Calculated properties

r2SCAN predicts that monoclinic Cr₂Pd₃Pt₅ (Pm) (remark: not the ground state) has an average distance d_avg from Pd to the 12 nearest atoms of 2.766 angstrom and an average distance d_avg from Pt to the 12 nearest atoms of 2.763 angstrom.
r2SCAN gives orthorhombic Pd₂Pt₆Rh (Immm) an average distance d_avg from Pd to the 12 nearest atoms of 2.774 angstrom.
PBEsol gives orthorhombic Co₄FePd₂Pt₃ (Pmm2) an average distance d_avg from Pd to the 12 nearest atoms of 2.640 angstrom.
r2SCAN gives orthorhombic CoNi₄Pd₃Pt (Fmm2) an average distance d_avg from Pd to the 12 nearest atoms of 2.645 angstrom.
r2SCAN gives monoclinic PdRhRu₁₂ (P2/m) an average distance d_avg from Pd to the 12 nearest atoms of 2.713 angstrom and an average distance d_avg from Rh to the 12 nearest atoms of 2.703 angstrom.